First-principles data

Crystal & Symmetry & System & Theory & Remark & Result \\
\hline
Hf$_{3}$N$_{2}$O$_{3}$ & #63 & at 6 GPa & rSCAN & doubtful: the result may have an error that comes from the set-up or the analysis & electron effective mass m* 1.23 m_e \\
Al$_{4}$TeSe$_{2}$S & #156 & - & r2SCAN+D3(BJ) & doubtful: it includes the strain energy of another functional's geometry & E$_{form}$ -0.7 eV/atom \\
lead niobate & #146 & - & PBE0@PBE & - & computed bandgap 5.2 eV \\
ZnCd$_{2}$Te$_{3}$ & #36 & - & SevenNet-0 (machine-learned potential) & - & atomic volume 34 Å³ per atom \\
InGa2AlO6 & Cm & -0.8% biaxial strain in the (001) plane & DFT (PBEsol) & - & computed min. direct gap 2.473 eV \\
CaIn2Sn & P4/mmm & - & PET-OMAD-S (machine-learned potential) & without LO-TO splitting & ω$_{max}$(Γ) 186 cm-1 \\
BaSrF$_{4}$ & #123 & - & WC & doubtful & hole effective mass (harmonic mean over directions) 2.886 m_e \\
GeSnO3 & Amm2 & - & r2SCAN meta-GGA & - & hole effective mass (harmonic mean over directions) 1.481 m_e \\